According to HSE12s, InTa$_{3}$ (P4/mmm) (remark: without LO-TO splitting) has a highest zone-center phonon of 189 cm⁻¹.

According to r²SCAN, SnCdO$_{3}$ (Cmcm) has a formation energy of -1.57 eV per atom.